Compound	Symmetry	System	Method	Remark	Result
single Re atom adsorbed on the bare ($\bar{1}$11) surface of monoclinic HfO$_2$	-	prior to any reaction with the substrate	HSE06+D3(BJ)//r²SCAN+rVV10	the same calculation in r2SCAN+rVV10 missed its lab check; rests on an intact structure that is metastable against reacting with the surface	binding energy against the free atom (positive if bound) 1.74 eV
cubic gallium monoarsenide	-	complex of a copper-on-gallium substitution and a tin-on-gallium substitution, defect charge of -1	r2SCAN	such values missed their lab check, which had only other elements; one k-point can split like atoms by about 0.3 eV	initial-state Ga 2p binding-energy shift from the perfect crystal (mean over 2 atoms 3.5 Å from the defect's centre) -0.29 eV; initial-state Ga 2p binding-energy shift from the perfect crystal (mean over 4 atoms 5.2 Å from the defect's centre) -0.39 eV; initial-state Ga 2p binding-energy shift from the perfect crystal (one atom 5.9 Å from the defect's centre) -0.40 eV
α-molybdenum(IV) telluride	-	cadmium-on-molybdenum substitution	DD-RSH-CAM	this charge state isn't settled	distance from the Cd atom to its nearest neighbour, Te (charge +2) 2.84 Å; displacement of the Cd atom from the lattice site (charge +2) 0.42 Å; distance from the Cd atom to its nearest neighbour, Te (charge +1) 2.84 Å; displacement of the Cd atom from the lattice site (charge +1) 0.44 Å; distance from the Cd atom to its nearest neighbour, Te (charge 0) 2.86 Å; displacement of the Cd atom from the lattice site (charge 0) 0.32 Å
the aqueous cleavage of the Si-C bond of Si(OH)F2-CH2SiH3 (a cluster model of SiC or SiCO) by HF with H3O⁺	-	3 further explicit waters, etchant at 1 mol/L, its parts already together, an alternative to the lowest path found, associative path	LC-ωPBE-D3(BJ)/SMD//B3LYP-D4	this method missed its lab check	Gibbs energy barrier at 25 °C (largest rise from the reactants or any minimum reached first) 157.6 kJ/mol
Bi-doped ZnO (P63mc, 2.78% of Zn sites substituted, 1.2×10²¹ cm⁻³)	-	periodically doped with neutral impurities, r2SCAN cell parameters from before doping, excluding SOC	r2SCAN	not checked against measurements	mean energy of the Bi p level in the conduction band (above the valence band edge) 3.76 eV; bottom of the Bi p level in the conduction band (above the valence band edge) 3.63 eV; top of the Bi p level in the conduction band (above the valence band edge) 4.11 eV; filling of the Bi p level in the conduction band 0.0 %; share on Bi of the Bi p level in the conduction band 31 %
unmodified ruthenium (0001)	-	ordered monolayer of the sulfonic acid C10H5F17O3S (R-SO3H → RSO3* + ½ H2, R = 1H,1H,2H,2H-perfluorodecyl), 2.65 molecules/nm², 1 per cell	r²SCAN+rVV10 on rev-vdW-DF2 geometries	not checked against measurements	reaction energy per molecule (from the uncoated surface and the gas, negative if favourable) -2.87 eV; work function of the uncoated surface 5.18 eV
3C-SiC	F-43m	Al on Si's site next to B on C's site, 3C polytype, charge -1, spin 1/2, about C3v symmetry, nucleus: Al with 3 C at 1.96 Å and 1 B at 2.13 Å, part of the defect, 2.13 Å from the atom with the most spin	DD-PBE0 on HSE06 geometries	the isotropic part lacks core polarization	isotropic ²⁷Al hyperfine coupling a 70.0 MHz; axial ²⁷Al hyperfine coupling b (A∥ = a + 2b) 28.2 MHz
interstitial H near the interface of HfO2 on GaAs(110)	-	0.2 Å into the GaAs from interface 2, the lower (110) face of GaAs against HfO2, bonded to 1 O at charge +1, bonded to 2 Hf at charge -1, Fermi level at the VBM of GaAs, against H2 molecules	r2SCAN	one site in one model; not checked against measurements	formation energy (charge +1) 0.31 eV; formation energy (charge 0) 1.42 eV